## F8Rb3W (space group Cmc21)
r2SCAN+U results
μ_W: 0.48 μ_B